Computed values

Crystal  Symmetry  Case  Theory  Remark  Result
InGaZnO4 with an amorphous structure  -  reaction Zn-O + CH3OH → Zn-OCH3 + H-O of one molecule with one Zn-O bond, one scissile bond of 2.05 Å picked for a low-energy TS, attacked Zn centre bearing 4 O, departing O bearing 2 Ga and 2 Zn at 99°, 113° and 126° to the scissile bond  r²SCAN+rVV10  a learned potential made the glass; other bonds change too; the molecule falls apart with no barrier  zero-point contribution to the energy of reaction (referenced to the isolated molecule and pristine glass) 0.13 eV
hydroxylated α-Al2O3(0001), with 15.3 bridging OH per nm²  -  band of the Si-O stretch of O bonded to two Al and Si (one mode per cell) at the reacting site after the step O-H* + SiMe2(NMe2)2 → O-SiMe2(NMe2)* + HNMe2, 1.4 nm² cell  PBEsol  not checked against measurements; the product may have lower forms; rough, from few k-points  absolute IR intensity A per cell (E ∥ surface, both directions summed) 27 km/mol
bare β-Ga2O3(010)  -  surface Ga atom (bonded to 3 O, and to I of the adsorbate; 0.1 Å below the adsorbate-free surface's top heavy atom; one of 2 alike) beside reacted SiH2I2 (split into SiH2 (on O) and 2 × I (on Ga)), coverage 0.73 per nm²  PBEsol ΔSCF on r²SCAN+rVV10 geometries  its lab check passed, but had no case like this; the surface is metastable, as it has a lower form; other products may be lower  Ga 2p3/2 chemical shift referenced to the substrate's own Ga 2p3/2 line 0.44 eV
IrO(acac)(ads) on Ir(100)  -  acac: acetylacetonate  rev-vdW-DF2  this method missed its lab check  reaction energy to form it from solid iridium and gaseous CH4, H2O and H2 4.87 eV
Br-covered Si(111) at 7.8 Br atoms/nm², starting from the clean (2×2) reconstruction with adatoms and rest atoms  -  surface area of 1.53 nm² per cell  RPBE//r²SCAN+rVV10  a rebuilt layer, which a real surface needn't reach; r2SCAN+rVV10 missed its lab check on level shifts  ΔE_vac vs. the unmodified surface (referenced to the potential deep in the slab) 0.53 eV
antiferrodistortive SrTiO3  -  Ni on the Ti site (NiTi), charge -1, spin 1/2, about C1 symmetry, nucleus: O with 1 Ni at 1.92 Å, 1 Ti at 1.92 Å and 4 Sr at 2.66 to 2.79 Å, 1.92 Å from the atom with the most spin  DD-PBE0 on HSE06 geometries  some of the distortion may be the host's own  a_iso(¹⁷O) -11.1 MHz; A_dip(¹⁷O) (A∥ = A_iso + 2A_dip) 0.99 MHz; ¹⁷O quadrupole coupling constant -5.13 MHz; net spin within the atom's Voronoi cell -0.014 electrons
cubic InP  F-43m  Be on the In site complexed with P on the In site (BeIn–PIn), net charge +1 e  r2SCAN  such values missed their lab check, which had only other elements; one k-point can split like atoms by about 0.3 eV  initial-state chemical shift of the indium 3d binding energy for one atom 6.2 Å from the centre of the defect, referenced to the perfect lattice 0.49 eV
a-Ga-Zn-O (cation ratio Ga:Zn = 1:2)  -  O atom (bonded to 1 Ga and 2 Zn; 2.94 Å from the defect) at an O vacancy holding two H (charge +2; as one H on metal and a hydroxyl; the missing O was bonded to 1 Ga and 3 Zn; nearest metals Ga at 1.7 Å, Zn at 2.3 Å, Zn at 2.8 Å, Zn at 3.0 Å and Zn at 3.4 Å)  HSE06 on r²SCAN geometries  such values missed their lab check; a learned potential made the glass  ¹⁷O quadrupole coupling constant (C_Q) 4.74 MHz
baddeleyite (ZrO2)  -  Nb on the Zr site complexed with F in an interstitial position (Nb_Zr–F_i), net charge 0 e  r2SCAN  such values missed their lab check  initial-state chemical shift of the oxygen 1s binding energy for one atom 3.5 Å from the centre of the defect, referenced to the perfect lattice 0.34 eV; initial-state chemical shift of the oxygen 1s binding energy for one atom 3.6 Å from the centre of the defect, referenced to the perfect lattice -0.16 eV; initial-state chemical shift of the oxygen 1s binding energy for one atom 3.9 Å from the centre of the defect, referenced to the perfect lattice 0.41 eV; initial-state chemical shift of the oxygen 1s binding energy for one atom 4.4 Å from the centre of the defect, referenced to the perfect lattice -0.35 eV
CH3CH2O on Ru(0001) precovered with C6H10 (2,3-dimethylbutadiene) at 1.3 per nm²  -  1.59 nm² cell, dmbd: 2,3-dimethylbutadiene  optB88-vdW//rev-vdW-DF2  the same calculation in rev-vdW-DF2 missed its lab check on clean surfaces; the clean surface's cell may differ in width  shift in adsorption energy vs. the clean surface (positive if weaker) 0.10 eV
Σ81 (778)[1-10] symmetric tilt grain boundary in bcc Ta  -  -  r²SCAN + Landauer transport  this method missed its lab check; a lower structure may exist; may depend on the cell's size; may not be converged  specific resistance 1.14 fΩ m²; average reflection probability R 66.1 %; ballistic Landauer conductance per unit area 0.5811 ×10¹⁵ S/m²
first intermediate in the aqueous cleavage of the Si-Si bond of Si(OH)2-Si on an edge of a ten-atom cage cut from silicon and capped with H, as on a (100) face (a cluster model of silicon) by water (helped by NH3)  -  3 further explicit waters, etchant at 1 mol/L, associative path; at this point: adduct  ωB97M-V/SMD//B3LYP-D4  -  Wiberg bond order between the central Si and the leaving Si 0.84; IAO charge on the central Si atom 1.26 e; q_IAO(leaving Si) -0.07 e